{"compound": "orthorhombic Pd2ClF3", "space_group": "No. 31", "method": "r²SCAN", "total magnetic moment per atom [μB/atom]": 0.00}
{"compound": "tetragonal ordered Sn0.5Ge0.25Si0.25", "space_group": "No. 122", "method": "r²SCAN", "total magnetic moment per atom [μB/atom]": 0.00}
{"compound": "orthorhombic ScRhAl", "space_group": "No. 62", "method": "r²SCAN", "total magnetic moment per atom [μB/atom]": 0.00}
{"compound": "tetragonal NaLi2BN2", "space_group": "No. 113", "method": "r²SCAN", "total magnetic moment per atom [μB/atom]": 0.00}
{"compound": "monoclinic Y5RhSi4", "space_group": "No. 11", "method": "r²SCAN", "total magnetic moment per atom [μB/atom]": 0.00}
{"compound": "tetragonal Li2BaTiO4", "space_group": "No. 121", "method": "HSE", "total magnetic moment per atom [μB/atom]": 0.00}
{"compound": "tetragonal BaY2H7", "space_group": "No. 139", "method": "r²SCAN", "total magnetic moment per atom [μB/atom]": 0.00}
{"compound": "triclinic K2YGaTe4", "space_group": "No. 2", "method": "r²SCAN", "total magnetic moment per atom [μB/atom]": 0.00}
{"compound": "Gd2Co7", "space_group": "R-3m", "experimental value": "Gd2Co7 (phase not stated): saturation moment per atom = 0.267 μB", "method": "r²SCAN", "total magnetic moment per atom [μB/atom]": 0.48}
{"compound": "monoclinic VBrCl2", "space_group": "No. 12", "method": "GGA-PBE", "total magnetic moment per atom [μB/atom]": 0.50}
{"compound": "Rb2CrSiTe4", "space_group": "I222", "method": "r²SCAN", "total magnetic moment per atom [μB/atom]": 0.00}
{"compound": "rhombohedral RbIn2SbO6", "space_group": "No. 148", "method": "r²SCAN", "total magnetic moment per atom [μB/atom]": 0.00}